HSE06 gives Ga on Al's site in alpha-Al2O3 (space group R-3c) (charge +1, spin 1/2, about C1 symmetry, nucleus: Al with 6 O at 1.85 to 1.97 Å, 3.33 Å from the atom with the most spin) (remark: the sign means little, as η is near 1) an e²qQ/h of ²⁷Al of 2.16 MHz and an EFG asymmetry (V_xx − V_yy)/V_zz of 0.94.